Simulation summary

When the rhombohedral CPdV2(10-11) surface (No. 166) (top layer half a plane of Pd, then V) is calculated with r2SCAN, the work function is 4.01 eV.

When the tetragonal Ir2Nb5Ti(001) surface (No. 115) (top layer Ti, then Nb2Ir) is calculated with r2SCAN, the work function is 3.64 eV.

We ran r2SCAN on the orthorhombic B6TaV4(131) surface (No. 65) (top layer B, then VB2) and found that its work function is 4.65 eV.

When the (001) surface of YHfAu4 (P4/mmm) (ending in Au over Hf) is calculated with r2SCAN, the work function is 4.99 eV.

When the (10-10) surface of Hf2S (P63/mmc) (ending in half a plane of S over Hf) is calculated with r2SCAN, the work function is 4.17 eV.

When the tetragonal NbPt2Ti5(100) surface (No. 115) (top layer Ti, then Ti2Pt) is calculated with r2SCAN, the work function is 3.39 eV.

When the NiAs-type CrSe(0001) surface (No. 194) (top layer half a plane of Se, then Cr) is calculated with r2SCAN, the work function is 5.01 eV.

When the (001) surface of Y4Ni3Al (Pmm2) (ending in Y over Ni, Ni, Y and Y) is calculated with r2SCAN, the work function is 2.78 eV.

We ran r2SCAN on the (100) surface of Rh4In3Ga (P4/mmm) (ending in half a plane of Rh over In3Ga) and found that its work function is 3.98 eV.

When the orthorhombic HLi4Si2(021) surface (No. 65) (top layer Li, then Si) is calculated with r2SCAN, the work function is 3.11 eV.

When the hexagonal Ru3Si2Y(0001) surface (No. 191) (top layer half a plane of YSi2, then 3 Ru) is calculated with r2SCAN, the work function is 4.13 eV.

We ran r2SCAN+rVV10 on the tetragonal BiIn(100) surface (No. 129) (top layer half a plane of BiIn, then BiIn) and found that its work function is 4.10 eV.